Calculated properties

hydroxylated α-cristobalite SiO2(101) (single silanols, 4.9 OH/nm²), C atom (in C9H24HfN3; bonded to 3 H and N; one of 3 alike) of the adsorbed product of the step O-H* + Hf(NEtMe)4 → O-Hf(NEtMe)3* + HNEtMe, adsorbed at a surface density of 0.61 × 10¹⁴ per cm²
functional: r²SCAN ΔSCF on r²SCAN+rVV10 geometries
remark: its lab check passed, but had no case like this; the product may have lower forms
C 1s XPS binding energy referred to the vacuum level of the surface before adsorption and calibrated to a single measured peak: 290.55 eV